## ordered In$_{0.2}$Ga$_{0.8}$P$_{0.2}$Sb$_{0.8}$ (11$\bar{2}$0) (space group R3m, #160), 6.4 Å film
r2SCAN+SOC results
remark: doubtful: it includes the strain energy of another functional's geometry
surface formation energy: 0.51 J/m^2

## FeNi6 (space group I4/mmm), (100) surface, 4.9 Å film
EAM (force field) results
surface formation energy: 2.01 J/m^2